DFT results

At the mTASK level, a Fᵢ[0] center in Mg₃CdZn₂O₆ [C222, orthorhombic] (cell size N_atoms = 24) shows a total magnetic moment per cell of 1 μB and a highest spin magnetic moment among all atomic sites of 0.245 μB.

At the r2SCAN+D3(BJ)+SOC level, a V_Mo[0] center (8-fold site) in Ta₂Mo₃ [I4/mmm, tetragonal] (cell size N_atoms = 25) shows a density of states within about 0.4 eV of the Fermi energy of 0.574 states/eV per atom.

At the MGGAC level, a sheet of Hf2ZrS4Se2 [Cm] (1 layer) shows a directionally averaged hole effective mass (harmonic mean) of 0.267 mₑ.

At the r2SCAN level, the (100) NbRu₃ surface [I4/mmm, tetragonal] (3.8 Å slab) shows a WF of 4.18 eV.

According to PBEsol, TiMo2SiC4 [P3m1] has a density of states within about 0.4 eV of the Fermi energy of 0.290 states/eV per atom.

According to LDA, Sr₂CN₂ClBr [Cm, monoclinic] (remark: doubtful: it includes the strain energy of another functional's geometry) has an enthalpy of formation of -1.72 eV/atom.

At the PBEsol level, a Ga_Pt[0] center in Ba₂Pt₆GaGe [R3̄m, rhombohedral] (cell size N_atoms = 30) shows a density of states within about 0.4 eV of the Fermi energy of 0.405 states/eV per atom.

At the N12 level, Ba₆ScPbO₂ [Fm3̄m, cubic] (remark: doubtful: the average over energy may be far from the value at the Fermi level itself, and can even change the other way) shows a density of states within about 0.4 eV of the Fermi energy of 1.149 states/eV per atom.

According to PBEsol, a Sn_Ta center (7-fold site) in Ta₃B₄ [Immm, orthorhombic] (1/15 substitution) has an energy of substitution of 5.10 eV.

At the EV93 level, the (101) LiYS₂ surface [I4₁/amd, tetragonal] (9.7 Å slab) shows an E_vac − E_VBM of 5.63 eV.

According to LDA, NaAuC2 [P4/mmm] has an average volume per atom of 16.8 A^3/atom.

At the MS-PBEl level, the (001) TiNb₁₀ surface [C2/m, monoclinic] (18.5 Å slab) (remark: doubtful: it includes the strain energy of another functional's geometry) shows a specific surface energy of 2.52 J/m^2.

According to r2SCAN+rVV10, the (111) Fe₃As surface [Pm3̄m, cubic] (8.3 Å slab) (remark: doubtful) has a WF of 4.59 eV.

At the HSE12s level, MgSnP₂O₈ [C2/m, monoclinic] shows a calculated widest band gap in the vicinity of the Fermi level of 5.458 eV and a calculated gap between the highest occupied and lowest unoccupied levels of 5.458 eV.

According to r2SCAN+rVV10, Ti6CN3 [P21/m] has a calculated band gap of 0.00 eV.

At the r2SCAN+SOC level, the (100) surface of MgAuCu2 [I4/mmm] (3.9 Å film) shows a density of states within about 0.2 eV of the Fermi energy of 0.427 states/eV per atom.